| Formula | Space group | Case | Functional | Remark | Surface energy [J/m2] |
|---|---|---|---|---|---|
| GaCl2 | Pnna | (001) slab, 9.5 Å slab | GGA-PBEsol | - | 0.04 |
| Sc2Sb2SeTe5 | Cm | (010) slab, 6.0 Å slab | GGA-PBE | doubtful: it includes the strain energy of another functional's geometry | 0.41 |
| Ru2CoNi | Pmmm | (110) slab, 8.4 Å slab | r2SCAN meta-GGA | doubtful: it includes the strain energy of another functional's geometry | 2.26 |
| hexagonal CdTe | - | (10-10) slab, 4.0 Å slab | GGA-PBE | - | 0.16 |
| Te2GeO6 | P21/c | (010) slab, 13.8 Å slab | GGA-PBEsol | - | 0.80 |
| PtSb2 | P-3m1 | (10-10) slab, 10.4 Å slab | PBE+D3(BJ)-ATM+SOC | doubtful: it includes the strain energy of another functional's geometry | 0.99 |
| TiCrO4 | Cmmm | (100) slab, 12.7 Å slab | optB88-vdW | doubtful: it includes the strain energy of another functional's geometry | 0.97 |
| AuLiTe4 | P2/c | (010) slab, 8.8 Å slab | PET-OMat-S+D3(BJ) (machine-learned potential) | - | 0.48 |